Computed values

solid W(iPr-amd)(C5Me5)(NtBu), molecular crystal, space group Pnma, 4 formula units per primitive cell
functional: r2SCAN-D4//rev-vdW-DF2
remark: the same calculation in rev-vdW-DF2 missed its lab check on differences between like compounds
ΔE$_{sub}$ (static, no vibrations): 113.7 kJ/mol
enthalpy of sublimation at 298 K, estimated as the static sublimation energy minus 2RT: 108.7 kJ/mol
change in D4 dispersion energy on sublimation (static, gas minus crystal): 82.1 kJ/mol

the sublimation 1/2 Al2(tBu)4(CH5N2)2(s) → AlC9H23N2(g) (CH5N2 has SMILES C[N-]N), molecular crystal, space group P21/c, 2 formula units per primitive cell, an ordered model of a disordered crystal
functional: rev-vdW-DF2
remark: this method missed its lab check on differences between like compounds; this functional's sublimation energies depend on the pseudopotentials
ΔE$_{sub}$ (static, no vibrations): 164.8 kJ/mol
enthalpy of sublimation at 298 K, estimated as the static sublimation energy minus 2RT: 159.9 kJ/mol

sublimation Ti2(C3H9NSi)2(C5H4Me)2Cl2(s) → Ti2(C3H9NSi)2(C5H4Me)2Cl2(g) (C3H9NSi has SMILES C[Si](C)(C)[N-2]), molecular crystal, space group P-421c, 4 formula units per primitive cell
functional: r2SCAN-D4//rev-vdW-DF2
remark: the same calculation in rev-vdW-DF2 missed its lab check on differences between like compounds
ΔE$_{sub}$ (static, no vibrations): 126.7 kJ/mol
enthalpy of sublimation at 298 K, estimated as the static sublimation energy minus 2RT: 121.7 kJ/mol
change in D4 dispersion energy on sublimation (static, gas minus crystal): 85.3 kJ/mol

solid Co3(CO)9Se, molecular crystal, space group P-1, 2 formula units per primitive cell
functional: r2SCAN-D4//rev-vdW-DF2
remark: the same calculation in rev-vdW-DF2 missed its lab check on differences between like compounds
ΔE$_{sub}$ (static, no vibrations): 101.1 kJ/mol
enthalpy of sublimation at 298 K, estimated as the static sublimation energy minus 2RT: 96.1 kJ/mol
change in D4 dispersion energy on sublimation (static, gas minus crystal): 66.2 kJ/mol

SiH$_{4}$(s), molecular crystal, space group P212121, 4 formula units per primitive cell, hypothetical packing copied from the Ge analogue
functional: r2SCAN+rVV10//rev-vdW-DF2
remark: the same calculation in rev-vdW-DF2 missed its lab check on differences between like compounds; the crystal has an imaginary mode
ΔE$_{sub}$ (static, no vibrations): 18.6 kJ/mol
heat of sublimation at 298 K: 13.8 kJ/mol

solid Ni(C6H14NO)2 (C6H14NO has SMILES CN(C)C(C)(C)C[O-]), molecular crystal, space group Pbca, 4 formula units per primitive cell
functional: PBE0-D4//rev-vdW-DF2
remark: the same calculation in rev-vdW-DF2 missed its lab check on differences between like compounds
ΔE$_{sub}$ (static, no vibrations): 109.9 kJ/mol
heat of sublimation at 298 K: 105.0 kJ/mol
change in D4 dispersion energy on sublimation (static, gas minus crystal): 115.6 kJ/mol

solid Ta(C2H6NO)2(NMe2)3 (C2H6NO has SMILES CN(C)[O-]), molecular crystal, space group P21/c, 4 formula units per primitive cell
functional: r2SCAN-D4//rev-vdW-DF2
remark: the same calculation in rev-vdW-DF2 missed its lab check on differences between like compounds
ΔE$_{sub}$ (static, no vibrations): 96.0 kJ/mol
enthalpy of sublimation at 298 K, estimated as the static sublimation energy minus 2RT: 91.0 kJ/mol
change in D4 dispersion energy on sublimation (static, gas minus crystal): 58.6 kJ/mol

sublimation Ga2(NEt2)2(tBu)2Cl2(s) → Ga2(NEt2)2(tBu)2Cl2(g), molecular crystal, space group P-1, 1 formula unit per primitive cell
functional: PBE0-D4//rev-vdW-DF2
remark: the same calculation in rev-vdW-DF2 missed its lab check on differences between like compounds
ΔE$_{sub}$ (static, no vibrations): 118.5 kJ/mol
heat of sublimation at 298 K: 115.6 kJ/mol
change in D4 dispersion energy on sublimation (static, gas minus crystal): 128.3 kJ/mol

solid Mo(C5H12N2S)(CO)5 (C5H12N2S has SMILES CN(C)C(=S)N(C)C), molecular crystal, space group P21/c, 4 formula units per primitive cell
functional: rev-vdW-DF2
remark: this method missed its lab check on differences between like compounds; this functional's sublimation energies depend on the pseudopotentials
ΔE$_{sub}$ (static, no vibrations): 130.6 kJ/mol
heat of sublimation at 298 K: 125.2 kJ/mol
negative of the intermolecular lattice energy: 136.1 kJ/mol
energy change on relaxing an isolated molecule from its crystal geometry: -5.5 kJ/mol

solid Cu(C7H12NS2)2 (C7H12NS2 has SMILES S=C([S-])N1CCCCCC1), molecular crystal, space group P21/c, 2 formula units per primitive cell
functional: r2SCAN+rVV10//rev-vdW-DF2
remark: the same calculation in rev-vdW-DF2 missed its lab check on differences between like compounds
ΔE$_{sub}$ (static, no vibrations): 193.8 kJ/mol
enthalpy of sublimation at 298 K, estimated as the static sublimation energy minus 2RT: 188.8 kJ/mol

solid Ti(C5Me5)2(OtBu), molecular crystal, space group P21/c, 4 formula units per primitive cell
functional: rev-vdW-DF2
remark: this method missed its lab check on differences between like compounds; this functional's sublimation energies depend on the pseudopotentials
ΔE$_{sub}$ (static, no vibrations): 127.5 kJ/mol
enthalpy of sublimation at 298 K, estimated as the static sublimation energy minus 2RT: 122.5 kJ/mol
negative of the intermolecular lattice energy: 131.2 kJ/mol
energy change on relaxing an isolated molecule from its crystal geometry: -3.7 kJ/mol

sublimation Al2(OSiMe3)2Cl4(s) → Al2(OSiMe3)2Cl4(g), molecular crystal, space group P21/c, 2 formula units per primitive cell
functional: r2SCAN-D4//rev-vdW-DF2
remark: the same calculation in rev-vdW-DF2 missed its lab check on differences between like compounds
ΔE$_{sub}$ (static, no vibrations): 98.0 kJ/mol
heat of sublimation at 298 K: 93.3 kJ/mol
change in D4 dispersion energy on sublimation (static, gas minus crystal): 63.4 kJ/mol

sublimation 1/2 Zn2(C6H12NS2)4(s) → ZnC12H24N2S4(g) (C6H12NS2 has SMILES CCN(C(=S)[S-])C(C)C), molecular crystal, space group P21/c, 2 formula units per primitive cell
functional: r2SCAN-D4//rev-vdW-DF2
remark: the same calculation in rev-vdW-DF2 missed its lab check on differences between like compounds
ΔE$_{sub}$ (static, no vibrations): 148.8 kJ/mol
heat of sublimation at 298 K: 146.1 kJ/mol

solid Fe(C6H5O)(C5H5) (C6H5O has SMILES [O-]C=C1C=CC=C1), molecular crystal, space group P212121, 4 formula units per primitive cell
functional: r2SCAN-D4//rev-vdW-DF2
remark: the same calculation in rev-vdW-DF2 missed its lab check on differences between like compounds
ΔE$_{sub}$ (static, no vibrations): 91.9 kJ/mol
heat of sublimation at 298 K: 85.7 kJ/mol
change in D4 dispersion energy on sublimation (static, gas minus crystal): 50.7 kJ/mol

solid Co(C15H21Si) (C15H21Si has SMILES CC1=C(C)C(C[Si](C)(C)c2ccc[cH-]2)=C1C), molecular crystal, space group P-1, 4 formula units per primitive cell
functional: r2SCAN-D4//rev-vdW-DF2
remark: the same calculation in rev-vdW-DF2 missed its lab check on differences between like compounds
ΔE$_{sub}$ (static, no vibrations): 90.4 kJ/mol
enthalpy of sublimation at 298 K, estimated as the static sublimation energy minus 2RT: 85.4 kJ/mol
change in D4 dispersion energy on sublimation (static, gas minus crystal): 61.5 kJ/mol

solid Sn(tBu)2(C5H4NSe)2 (C5H4NSe has SMILES [Se-]c1ccccn1), molecular crystal, space group C2, 1 formula unit per primitive cell
functional: r2SCAN-D4//rev-vdW-DF2
remark: the same calculation in rev-vdW-DF2 missed its lab check on differences between like compounds
ΔE$_{sub}$ (static, no vibrations): 134.6 kJ/mol
heat of sublimation at 298 K: 131.5 kJ/mol
change in D4 dispersion energy on sublimation (static, gas minus crystal): 89.4 kJ/mol